First-principles data

Compound & Case & Method & Remark & Shortest bond length between an N atom of the adsorbate and an Hf atom of the surface [angstrom] & Largest change in Si-N bond length on adsorption [angstrom] & Largest change in N-H bond length on adsorption [angstrom] \\
\hline
SiMe3(NHSiMe3) adsorbed on amorphous HfO2 with 6.7 F per nm² & coverage 0.84 × 10¹⁴ cm⁻², molecular state & r2SCAN+rVV10 & one small patch, and a learned potential made the glass; the surface is metastable, as it has a lower form & 2.42 & 0.094 & 0.016 \\